formula; space group; theory; result
RuSi2; Fm-3m, cubic; LDA; "density of states within about 0.2 eV of the Fermi level 0.725 states/eV per atom; mean Fermi velocity 5.771 10⁵ m/s"
eta-Cu2In; P63/mmc, hexagonal; PW91; density of states within about 0.2 eV of the Fermi level 0.200 states/eV per atom